Simulation summary

a single Rh vacancy on RhSi(100) (B20 phase, Rh/Si termination) (without reconstruction, thermodynamically most stable termination) was studied in RPBE + transition-state theory with r2SCAN vibrations (remark: the same calculation in r2SCAN missed its lab check on pure metals' adatoms), where its log10 of the single-defect diffusivity D in cm²/s at T = 300 °C along the faster of two orthogonal in-plane directions equals -17.9, its log10 of the surface mass-transport diffusion coefficient times surface layer thickness (δD_s, cm³/s) at 100 °C, faster of two perpendicular in-plane axes, stoichiometric crystal equals -47.9, its log10 of the surface mass-transport diffusion coefficient times surface layer thickness (δD_s, cm³/s) at 300 °C, faster of two perpendicular in-plane axes, stoichiometric crystal equals -34.0 and its log10 of the surface mass-transport diffusion coefficient times surface layer thickness (δD_s, cm³/s) at 400 °C, faster of two perpendicular in-plane axes, stoichiometric crystal equals -30.1.
Within r2SCAN on r2SCAN+rVV10 geometries, an Al atom (bonded to 3 C, and to O of the surface) of intact adsorbed Al(iBu)3 on α-cristobalite SiO2(101) with 4.9 single silanols per nm² (coverage 0.61 per nm²) is found to have a ground-state q_Bader(Al) of 2.29 e, a q_Bader(Al) with the core hole (hole charge included) of 2.33 e and a gain in QTAIM electron population of the adsorbate due to the core hole (exaggerates the charge transfer) of 0.11.
Within r2SCAN+rVV10 on rescaled PBEsol geometries, the [0-11] step (for a miscut toward (100)) on the (211) surface of cubic Mo [Im-3m] (vicinal model: unreconstructed (833), single-height steps, terrace width = 9.9 Å) (remark: such dipoles came out smaller than the few measured ones) is found to have a step dipole moment per repeat unit (positive when it reduces the work function) of 0.169 D.
Within DFT (PBEsol), Ni2ZnGe [Fm-3m] (remark: not checked against measurements) is found to have a specific Sharvin conductance, (001) plane of 1.06 ×10¹⁵ S/m², a specific Sharvin conductance, (110) plane of 1.04 ×10¹⁵ S/m², a specific Sharvin conductance, (111) plane of 1.05 ×10¹⁵ S/m² and a ⟨G/A⟩ in the ballistic limit, averaged over all plane normals of 1.05 ×10¹⁵ S/m².
Within DFT (r2SCAN), wurtzite GaN with In on 16.7% of the cation sites ((0001) film at -2% biaxial strain, one quasi-random Ga40In8N48 cell) (remark: not checked against measurements) is found to have a lattice constant a of 3.179 Å and a unit-cell dimension along the c axis of 5.329 Å.
Within ωB97M-V/SMD//B3LYP-D4, the aqueous cleavage of the Si-N bond of Si(OH)2-NH in the ring Si(OH)2NH(SiH2NH)3 (a cluster model of silicon nitride) by acid hydrolysis with H3O⁺ (3 further explicit waters, etchant at 1 mol/L, associative path) (remark: this method missed its lab check; in ωB97M-V/SMD it lies below a neighboring minimum, so is no barrier from that side) is found to have a TS2 free energy referenced to the free reactants (H-transfer step, T = 25 °C) of 38.2 kJ/mol and a TS3 free energy vs. free reactants (Si-N bond rupture, 25 °C) of 39.9 kJ/mol.
Within r2SCAN+rVV10, polar orthorhombic (Pca21) Hf0.5Zr0.5O2 with Gd on 6.25% of the cation sites and F on 3.12% of the anion sites (no applied stress, one quasirandom Hf15Zr15Gd2O62F2 supercell, single-domain homogeneous reversal by way of the T phase (P4_2/nmc)) (remark: not checked against measurements) is found to have an energy barrier for polarization reversal of 59.6 meV per formula unit, a ΔE between final and initial polarization states, E_final − E_initial, with dopants kept on their original sites of 14.0 meV per formula unit and a c-axis spontaneous polarization, half the polarization change on switching of 50.2 μC cm⁻².
the [Ti(H2O)6]³⁺ complex in water (octahedral, one unpaired electron) was studied in B3LYP-D4/C-PCM with no outer waters, where its shortest titanium–water bond length equals 2.049 Å and its longest Ti–OH2 bond length equals 2.061 Å.
Within HSE06 on r2SCAN geometries, a Zn atom (neighbours O at 1.89, 1.91, 2.04 and 2.12 Å; nearest metal Ga at 3.05 Å; 2.32 Å from the defect) at interstitial H (charge +1; as a hydroxyl; nearest metals Zn at 2.3 Å, Zn at 2.4 Å, In at 2.6 Å, Zn at 2.7 Å and Ga at 2.9 Å) in a-InGaZnO4 at a low density of 4.75 g/cm³ (remark: such values missed their lab check; a learned potential made the glass) is found to have an electric quadrupole interaction constant C_Q(⁶⁷Zn) of 29.7 MHz and an asymmetry parameter η of the electric field gradient tensor of 0.49.
Within r2SCAN-D4/SMD//B3LYP-D4, the aqueous cleavage of the Sn-O bond of Sn(OH)3-OGa(OH)2(H2O) (a cluster model of an oxide of In, Ga, Zn or Sn, such as IGZO or ITO) by HF2⁻ (pathway with the entering group first bound to the metal, at 1 M etchant with 3 more explicit waters) (remark: this method missed its lab check; includes the metal's uptake of water; the metal may hold too few waters; forms with a further bridge, which can be much lower, were left out) is found to have a ΔG of the reactant complex vs. separated reactants (25 °C) of -76.1 kJ/mol, a first transition-state free energy referenced to the reactants at infinite separation (tin–fluorine bond formation, 25 °C) of -33.2 kJ/mol, a ΔG of the intermediate vs. separated reactants (bond intact, new ligand other than H2O on the metal, 25 °C) of -101.9 kJ/mol, a Gibbs free energy of TS2 (Sn–O bond cleavage) relative to the separated reactants at 25 °C of -57.3 kJ/mol and a ΔG_PC relative to isolated reactants (T = 25 °C) of -112.6 kJ/mol.
diffusion of the Si vacancy along the Σ3 (111)[1-10] symmetric tilt grain boundary in fluorite NiSi2 was studied in DFT (r2SCAN) (remark: not checked against measurements), where its segregation energy relative to the same defect in bulk NiSi2 (negative = favourable) equals 1.07 eV.
Within transition-state theory on ωB97M-V//r2SCAN+rVV10, the reaction O-H* + AsH3 → O-AsH2* + H2 on amorphous HfO2 with 6.7 OH per nm² (1.19 nm² cell, gas at 10 Pa) (remark: r2SCAN+rVV10 missed its lab check on sticking probabilities; a lower path may exist; one patch of a glass that a learned potential made; with estimated vibrations) is found to have an Arrhenius activation energy of the surface reaction starting from the adsorbed state at 250 °C of 2.53 eV, a lg(k/s⁻¹) for the reaction starting from the adsorbed state, 250 °C of -12.6, a log10 k_r (reverse reaction, k_r in s⁻¹) at 250 °C of -1.7 and a log10 of the reactive sticking probability at 250 °C of -22.8.
the ionizing electron–Pt(CO)3 collision in the gas phase that yields the Pt(CO)2 cation, a neutral CO fragment and 2 free electrons was studied in PBE0-D3(BJ)//ωB97X-D3(BJ) (remark: not checked against measurements), where its thermodynamic threshold energy at 0 K equals 10.11 eV.
An O atom (bonded to 4 Zn; 3.63 Å from the defect) at interstitial H (charge -1; as a hydroxyl; nearest metals Zn at 2.4 Å, Zn at 2.5 Å, Zn at 2.5 Å, Zn at 2.6 Å and Zn at 2.7 Å) in amorphous In-Zn oxide (In:Zn = 1:5) was studied in DFT (r2SCAN) (remark: such values missed their lab check; a learned potential made the glass; metals trap two of the electrons, and in HSE06 such forms are almost never as stable as charge +1; includes a lasting rearrangement of the glass), where its oxygen-17 quadrupolar coupling C_Q equals 1.54 MHz and its asymmetry parameter η of the electric field gradient tensor equals 0.84.
Within r2SCAN+rVV10, Ti-doped antipolar orthorhombic Pbca Hf0.5Zr0.5O2 with 3.12% of the cation sites occupied by Ti (relaxed lattice parameters and positions (zero stress), one Zr16Hf15TiO64 SQS, no configurational averaging) is found to have a volume per cation of 33.10 Å^3.
Within DFT (r2SCAN), vacancy-mediated migration of Ge in orthorhombic TiSi2 [Fddd] (occupying the Si lattice site, associated with a missing Si atom, lattice constants in the order c > b > a) is found to have a q_Bader(Ge) at the transition state of -0.65 e, a magnetic moment of Ge at the transition state of 0.0 μ_B, a relaxation volume at the saddle point of 5.7 Å^3, a minimum Ge-Si distance at the transition state of 2.56 Å and a minimum Ge-Ti distance at the transition state of 2.56 Å.
Al migration by the interstitial mechanism in zinc-blende GaAs [F-43m] (path: the lowest for long-range travel, charge +3) was studied in DFT (r2SCAN), where its E_m equals 0.92 eV.
Within HSE06 (relaxed in HSE06), Cl-doped amorphous Ga-Zn-O (one Cl_O, Ga:Zn = 1:5) (O site, host d(O–Zn) = 1.90, 1.95, 1.99, 2.06 Å, E_F = E_CBM, μ = ½E(Cl2) and ½E(O2)) (remark: a learned potential made the glass; not checked against measurements; one site in one model; includes a lasting rearrangement of the glass) is found to have a defect formation energy E^f[X^q] for q = -1 of 2.80 eV.
gaseous InMe(SMe) (name: (methanethiolato)(methyl)indium) was studied in ωB97X-D3(BJ), where its center–ligand internuclear distance R(In–C) equals 2.179 Å, its d(In–S) equals 2.396 Å and its θ_C-In-S equals 115 °.
C on the O site (C_O) in β-Ga2O3 [C2/m] (charge -1, at a 3-fold site of O, Cs symmetry, local vibrational mode: the highest of 2) was studied in DFT (r2SCAN), where its kinetic energy distribution (KED) fraction for the C atom in the defect equals 0.90 and its kinetic energy distribution (KED) fraction for one gallium atom 1.90 Å from the defect's carbon equals 0.04.
Within transition-state theory with Eckart tunneling on ωB97M-V//ωB97X-D3(BJ), gas-phase silyl group transfer between GaF3 and SiH4 producing Ga(SiH3)F2 and HF (remark: not checked against measurements) is found to have a log10 k_HPL at 100 °C (k in cm³/molecule/s) of -28.3, a log10 k_HPL at 200 °C (k in cm³/molecule/s) of -25.0, a log10 k_HPL at 300 °C (k in cm³/molecule/s) of -22.7 and a log10 k_HPL at 400 °C (k in cm³/molecule/s) of -21.1.
Within rev-vdW-DF2, the reaction CH3N(CH2)NH2* → CH3N(CH)NH2* + H* on Co(0001) is found to have a C-H bond length in the transition state (breaking bond) of 1.63 Å, a rigid-slab imaginary frequency at the first-order saddle point, given as a positive number of 852 1/cm, a q_ads(TS), net Bader charge of -0.35 e and a ΔZPE‡ (forward) of -0.15 eV.
Within RPBE//rev-vdW-DF2, the reaction Rh(C2H4)2(Cp)* → Rh(C2H4)2* + (Cp)* on Al/Rh-terminated RhAl(110) (remark: the saddle is mainly another motion than the bond's breaking) is found to have an E_TS relative to the gas-phase reactant of 1.72 eV.
Within ωB97M-V without VV10//ωB97X-D3(BJ), gaseous Ir(OAc) (name: (acetato)iridium) (remark: a ground state's spin is unsure) is found to have a permanent dipole moment of 0.26 D.